First-principles data

| Formula | System | Theory | Remark | E_seg relative to a substitutional site in bulk Al3Sc (negative if bound) [eV] |
|---|---|---|---|---|
| Co substituting for Al at the Σ3 (112)[1-10] symmetric tilt grain boundary in L12 Al3Sc | substituting for Al 1.8 Å from the boundary plane, one solute atom per 1.64 nm² | r²SCAN | not checked against measurements | 0.11 |